Computed values

Q: What does r²SCAN give for cubic InAgLaMg (F-43m)?
A: The lattice constant a is 7.366 Å.

In the lab, AlMn (P4/mmm) shows a = 2.77, c = 3.54 Å (τ, tetragonally distorted CsCl type).
Task: estimate the GGA-PBEsol result for tetragonal AlMn (P4/mmm).
Answer: lattice constant a 2.729 Å and lattice constant c 3.423 Å